Compound  Case  Method  Remark  Result
Sn-site Nb in free-standing 1T-SnS2 single layer  -  hybrid DFT (HSE06)  -  highest stable charge state 1 e; lower limit of the stable charge-state range -1 e
galena (PbS)  lead-site boron (BPb)  DD-RSH-CAM  this method missed its lab check  maximum stable charge state 1 e; lower limit of the stable charge states 0.00 e
fluorite CeO2  cerium-site potassium (KCe)  hybrid DFT (HSE06)  -  maximum stable charge state 1 e; lower limit of the stable charge states -3 e
tetragonal PbTiO3  lead-site niobium (NbPb)  r2SCAN with HSE06 band edges  a further charge may be stable  maximum stable charge state 3 e